Computed values

RhLaGeO in P4/nmm, #129 by DFT (r2SCAN) -> shortest La–O distance 2.38 Å, shortest Rh–Ge distance 2.43 Å
Ce2Fe17C3 in R-3m by DFT (r2SCAN) -> shortest Fe–C distance 1.91 Å, shortest Fe–Fe bond length 2.41 Å, shortest Ce–C distance 2.54 Å